Simulation summary

According to PBEsol+DMFT at 600 K with U = 5.6 eV and a fixed double counting, paramagnetic, Ti₆Mn₇H₃ (space group R32) (u: 5.6, double counting: fixed, kelvin: 600) has a paramagnetic DMFT band gap of 0.0 eV, a correlation-induced mass enhancement calculated with DMFT of 2.1, a DMFT Sommerfeld coefficient Cel/T per formula unit of 113.2 mJ/(mol K²), a largest PM-state long-lived site magnetic moment along one axis calculated with DMFT of 1.2 Bohr magnetons and a largest DMFT instantaneous on-site magnetic moment (z component) of 2.46 Bohr magnetons. According to PBEsol+DMFT at 600 K with a fixed double counting, paramagnetic, Co₄Pt₃Sn (space group P4̄m2) (double counting: fixed, kelvin: 600) has a paramagnetic DMFT band gap of 0.0 eV, a correlation-induced mass enhancement calculated with DMFT of 3.3, a DMFT Sommerfeld coefficient Cel/T per formula unit of 188.0 mJ/(mol K²), a largest PM-state long-lived site magnetic moment along one axis calculated with DMFT of 1.3 Bohr magnetons and a largest DMFT instantaneous on-site magnetic moment (z component) of 1.81 Bohr magnetons.